Simulation summary

r²SCAN+rVV10 gives tetrakis(dimethylamido)zirconium adsorbed on clean Co(0001) surface (0.84 nm² surface unit cell) (remark: crowded by its periodic images) a change in the cell's dipole moment on adsorption (positive if its positive end points outward) of 0.77 e Å, a change in work function on adsorption of -1.65 eV, a zero-point correction to the adsorption energy of 0.07 eV and a harmonic entropy of adsorption (250 °C, 1 bar) of -289 J/(mol K).